Calculations on Ti4CuO2 [C2/m] (double counting: following, bands: r2scan, kelvin: 600, wavelength: 5000) with r2SCAN+DMFT at 600 K with no U on the anions yield a paramagnetic gap from the DMFT optics calculation of 0.0 eV, a DMFT-calculated reflectivity R at λ = 5000 nm of 80 %, an α(5000 nm) from DMFT of 22.3 per μm, a DMFT optical spectral weight below 0.5 eV relative to band theory of 98 %, an α_sol (flat surface, DMFT) of 44 % and a DMFT luminous transmittance of a 10 nm thick metallic film of 23 %.

Calculations on Pr12Ni6Ge [Im-3] with linear response in r2SCAN yield an electron-phonon coupling constant λ of 1.16.

With r²SCAN, we obtain for Ba7Au5 [C2/m] a shear modulus G of 10 GPa and a tensile modulus of 25 GPa.

Calculations on TlCaZrF7 [Cmcm] with r²SCAN yield a V/N of 16.4 Å^3/atom.

Calculations on Pd5CuIn2 [Pbam] with revTPSS yield a formation enthalpy of -0.47 eV/atom.

Calculations on Ca3Nb2O8 [R-3m] with r2SCANh yield a formation enthalpy of -3.11 eV/atom.

With r²SCAN, we obtain for AlAsO3 [R-3] a formation enthalpy of -2.30 eV/atom.

Calculations on Ag2CdSiSeS3 [Pc] with MPB, on r2SCAN+rVV10 with the gap of HSE06 yield a minimum center-to-center spacing of two waveguides at a wavelength of 1550 nm of 1681 nm.

Calculations on Sc2Ti2N3 [R-3m] (spin-orbit: if heavy) with r2SCAN with the coupling to phonons yield a r2SCAN electronic specific heat coefficient γ, including any spin-orbit correction of 7.75 mJ/(mol K²).

With HSE06, we obtain for MgIn2N2 [R-3m] a theoretical lowest direct bandgap of 1.12 eV and a theoretical energy gap including spin-orbit interaction of 1.05 eV.

With r²SCAN, we obtain for Cu2ZnSiSe2S2 [C2] (temperature: 300) a lattice thermal conductivity along the c axis at 300 K (BTE, r2SCAN) of 5.24 W/(m·K).

Calculations on YAuS2 [P63/mmc] with r²SCAN yield a formation enthalpy of -1.50 eV/atom.